Calculated properties

- tetragonal In9Sc2Y (P4/mmm): r2SCAN meta-GGA interband contribution to ε_2 at 0.5 eV 45, interband contribution to ε_2 at 0.75 eV 21, interband contribution to ε_2 at 1 eV 41, interband contribution to ε_2 at 1.25 eV 43, interband contribution to ε_2 at 1.5 eV 40, interband contribution to ε_2 at 2 eV 27
- orthorhombic titanium monoaluminide (Pnma): r2SCAN meta-GGA real permittivity ε′ at 633 nm 3.6, imaginary relative permittivity (2nk) at 633 nm 21